First-principles data

formula; symmetry; case; functional; calculated smallest direct gap [eV]
AlAsIn2P2; I-4m2; -; M06-SX; 1.825
Pb3Nb2O8; R-3m; -; evGW0@r²SCAN; 4.268
Zn2InPN4; I-4; -; HSEsol; 3.358
Al4As3Bi2Ga; R3m; -; hybrid DFT (HSE06); 0.240
Al4GaP4As; Imm2; -; mBJ; 2.385
SnWMoS6; Cm; +1% uniaxial strain along [010]; HSE06+D3(BJ); 1.005
beta-HfMo2O8; C2/c; (001) plane strained biaxially by -1%; hybrid DFT (HSE06); 4.446
Ag2I4Zn; P-42m; -; GFN1-xTB (tight binding); 2.868
As2BaCaSr; Cmc2_1; -; LC-ωPBE; 6.381
PdZnF6; R-3; -; hybrid DFT (HSE06); 3.732
CuFr5O2Se; P4/mmm; -; hybrid DFT (HSE06); 1.521
Ca6Ge2O; Fm-3m; on the lattice of Ca6Sn2O; DFT (PBEsol); 0.355